Calculated properties

| Formula | Space group | Method | Result |
|---|---|---|---|
| Pt5Mn | #38 | PET-OMat-S (machine-learned potential) | Hill-averaged shear modulus G_H 51.38 GPa; Young's modulus E in the Hill approximation 140.3 GPa; maximum zone-centre vibrational frequency of the computational cell 190.8 cm^-1; ν_H 0.365; polycrystalline longitudinal elastic wave velocity v_l 3.617 km/s; polycrystalline shear wave velocity 1.667 km/s |
| Ru5Ni2Ge4 | P3m1 | MACE-MPA-0 (machine-learned potential) | Hill-averaged shear modulus G_H 38.96 GPa; Young's modulus E in the Hill approximation 110.2 GPa; C11 297.1 GPa; C12 216.6 GPa; C13 161.4 GPa; C33 280.6 GPa |
| VS (vanadium(II) sulfide) | #109 | MACE-MPA-0 (machine-learned potential) | Hill-averaged shear modulus G_H 89.38 GPa; Young's modulus E in the Hill approximation 226.4 GPa; C11 286.8 GPa; C12 125.4 GPa; C13 94.54 GPa; C33 257.9 GPa |
| Fe3Pt2Ni | P3m1 | SevenNet-l3i5 (machine-learned potential) | Hill-averaged shear modulus G_H 47.66 GPa; Young's modulus E in the Hill approximation 135.4 GPa; C11 328.0 GPa; C12 276.8 GPa; C13 225.2 GPa; C33 455.9 GPa |
| MgCa2AsN | #123 | SevenNet-l3i5 (machine-learned potential) | Hill-averaged shear modulus G_H 42.21 GPa; Young's modulus E in the Hill approximation 102.2 GPa; C11 115.3 GPa; C12 16.38 GPa; C13 33.02 GPa; C33 138.6 GPa |
| C15 Ni2La | #227 | MACE-MPA-0 (machine-learned potential) | Hill-averaged shear modulus G_H 28.63 GPa; Young's modulus E in the Hill approximation 78.47 GPa; C11 129.4 GPa; C12 86.86 GPa; C44 34.95 GPa; ν_H 0.370 |
| CaGe4O9 | #5 | rigid-ion Morse (force field) | Hill-averaged shear modulus G_H 45.38 GPa; Young's modulus E in the Hill approximation 119.6 GPa; ν_H 0.318; polycrystalline longitudinal elastic wave velocity v_l 6.217 km/s; polycrystalline shear wave velocity 3.212 km/s; elastic-constant Debye temperature T_D 457.7 K |
| IrCo4 | I4/m | PET-OMat-S (machine-learned potential) | Hill-averaged shear modulus G_H 96.51 GPa; Young's modulus E in the Hill approximation 234.0 GPa; C11 243.1 GPa; C12 71.76 GPa; C13 96.62 GPa; C33 204.6 GPa |
| ZnCo2Sc2 | #71 | PET-OMat-S (machine-learned potential) | Hill-averaged shear modulus G_H 37.60 GPa; Young's modulus E in the Hill approximation 101.4 GPa; ν_H 0.348; polycrystalline longitudinal elastic wave velocity v_l 5.295 km/s; polycrystalline shear wave velocity 2.556 km/s; elastic-constant Debye temperature T_D 341.1 K |
| C6H4BClF3AsO2 | #15 | SevenNet-0+D3(BJ) (machine-learned potential) | Hill-averaged shear modulus G_H 5.34 GPa; Young's modulus E in the Hill approximation 13.77 GPa; ν_H 0.289 |
| Au2Cu3NiIn2 | Amm2 | MACE-MPA-0 (machine-learned potential) | Hill-averaged shear modulus G_H 26.21 GPa; Young's modulus E in the Hill approximation 72.73 GPa; ν_H 0.388; polycrystalline longitudinal elastic wave velocity v_l 3.538 km/s; polycrystalline shear wave velocity 1.516 km/s; elastic-constant Debye temperature T_D 202.9 K |
| Sn2Li2YCa | #164 | PET-MAD-S 1.6 (machine-learned potential) | Hill-averaged shear modulus G_H 31.18 GPa; Young's modulus E in the Hill approximation 74.73 GPa; C11 97.25 GPa; C12 20.77 GPa; C13 21.19 GPa; C33 59.66 GPa |